Calculated properties

MgZnS₂ (R3m, no. 160)
functional: DFT-r2SCAN
powder d: 4.39 pm/V
largest d with pump and harmonic polarised alike: 6.54 pm/V
Miller ratio: 0.098 pm/V

Ba₅Se₄S (Immm, no. 71)
functional: r2SCAN+rVV10
energy above hull: 4 meV/atom
cohesive energy: 4.90 eV/atom
density: 4.86 g/cm³